Calculated properties

Task: estimate the DFT (PBE) result for Fe on the Co site in MoCoNiSi3 (R3m) (Fe doping level: 25%) (remark: doubtful: the average over energy may be far from the value at the Fermi level itself, and can even change the other way).
Answer: DOS near EF (about ±0.4 eV) 0.504 states/eV per atom

Task: estimate the DFT (PBEsol) result for MgZn2-type ScRu2.
Answer: DOS near EF (about ±0.4 eV) 1.019 states/eV per atom

Q: What does DFT (PBE) give for Au on the Cu site in SrCaCu2O4 (I4/mmm) (Au doping level: 12.5%)?
A: The DOS near EF (about ±0.4 eV) is 0.188 states/eV per atom.

Task: estimate the rSCAN result for GeSi3C3Sn (Pm).
Answer: DOS near EF (about ±0.4 eV) 0.066 states/eV per atom

Task: estimate the DFT-LDA result for a neutral Se monovacancy (next to 2 Ti and 1 Zr) in ZrTiSe4 (P2/m) (biaxial ε∥ = +2.4% on (100), 24 atoms/cell).
Answer: DOS near EF (about ±0.4 eV) 0.378 states/eV per atom

Q: What does DFT (PBE) give for O substituting for C (next to 2 Hf, 2 Nb and 2 Ta) in HfTaNb2C4 (Cmmm) (25% O)?
A: The DOS near EF (about ±0.4 eV) is 0.304 states/eV per atom.

Q: What does r2SCAN+D3(BJ) give for a neutral C vacancy (site 6 of 7) in W5Mo2C7 (Cm) (42-atom cell)?
A: The DOS near EF (about ±0.4 eV) is 0.184 states/eV per atom.

Q: What does DFT (PBEsol) give for tungsten (W)?
A: The DOS near EF (about ±0.4 eV) is 0.483 states/eV per atom.

Q: What does r2SCAN meta-GGA give for a neutral H vacancy in Na2H (P-3m1) (27-atom cell)?
A: The DOS near EF (about ±0.4 eV) is 0.186 states/eV per atom.

Q: What does DFT-LDA give for Pb on the In site in InBP2 (R3m) (substitution level 1/7)?
A: The DOS near EF (about ±0.4 eV) is 0.210 states/eV per atom.

Task: estimate the DFT-LDA result for NiAs-type NiBi (P63/mmc).
Answer: DOS near EF (about ±0.4 eV) 0.663 states/eV per atom

Task: estimate the GFN1-xTB (tight binding) result for WTiMo2S8 (P-6m2).
Answer: DOS near EF (about ±0.4 eV) 0.198 states/eV per atom

Task: estimate the vdW-DF-cx result for NbWS3Se (Pmm2).
Answer: DOS near EF (about ±0.4 eV) 0.416 states/eV per atom

Q: What does DFT (PBEsol) give for neutral interstitial N in iridium (Ir) (27-atom supercell)?
A: The DOS near EF (about ±0.4 eV) is 0.909 states/eV per atom.

Task: estimate the DFT (PBEsol) result for Hf5NbC2N4 (P-3m1).
Answer: DOS near EF (about ±0.4 eV) 0.289 states/eV per atom

Q: What does PW91 give for VW2NbO8 (Pmmm) (remark: doubtful)?
A: The DOS near EF (about ±0.4 eV) is 0.535 states/eV per atom.